According to r2SCAN molecular dynamics, the recoil ejection of F from the surface of (2×1)-reconstructed silicon (100) surface with one fluorine atom bonded to each dimer atom (kick 50° from the outward normal at a random open azimuth to the F atom, which has 1 F-Si bond to the surface and is outermost, 1.18 nm² cell at 0 K, one trajectory after a recoil of 9.212 eV) has a magnetic moment within the F's atomic spheres (at 9.76 fs) of 0.00 μB, a magnetic moment within the F's atomic spheres (at 22.88 fs) of 0.00 μB, a magnetic moment within the F's atomic spheres (at 44.21 fs) of 0.60 μB, a magnetic moment within the F's atomic spheres (at 64.37 fs) of 0.62 μB and a magnetic moment within the F's atomic spheres (at 83.08 fs) of 0.63 μB.
At the CCSD(T)//PBE0-D3(BJ) level, the gas-phase reaction SnCl3(NEtMe) → SnCl3(NHMe) + C2H4 (remark: not checked against measurements) shows a reaction enthalpy at 298 K of 80.1 kJ/mol.
At the scalar-relativistic Hartree-Fock level, an isolated pair of neutral Be and Ru atoms (lowest electronic state found, relative to the separate atoms) (remark: not checked against measurements) shows an interaction energy (0.4 Å apart) of 729.4 eV, an interaction energy (0.45 Å apart) of 524.7 eV, an interaction energy (0.5 Å apart) of 386.8 eV, an interaction energy (0.6 Å apart) of 223.1 eV, an interaction energy (0.7 Å apart) of 134.3 eV and an interaction energy (0.8 Å apart) of 81.69 eV.
According to transition-state theory on optB88-vdW//r2SCAN+rVV10, the reaction Ru(EtCp)(dmpd) → Ru(dmpd)* + EtCp* (Ru(EtCp)(dmpd) = (2,4-dimethylpentadienyl)(ethylcyclopentadienyl)ruthenium) at a full inhibitor layer of 3-hexyne (bound by hexyne → C6H9* + ½ H2; 2.8 per nm²) on TiN (100), bare (1.78 nm² cell, gas at 10 Pa) (remark: not checked against measurements; a surface atom is drawn up, over an unknown barrier; from a constrained structure, not a true saddle; the final products' energy is unknown; with estimated vibrations) has a log10 of the net rate per site in s⁻¹, ignoring competing reactions (150 °C) of -50.4, a log10 of the net rate per site in s⁻¹, ignoring competing reactions (250 °C) of -41.0 and a log10 of the net rate per site in s⁻¹, ignoring competing reactions (350 °C) of -34.6.